{"compound": "Ti4N5", "space_group": "I4/m", "system": "B(i)", "method": "DFT-r2SCAN", "excess volume of the cell with one added B atom over the pristine cell [Å3]": 2.0, "change in total magnetic moment of the cell on adding one B atom [μB]": 0.00}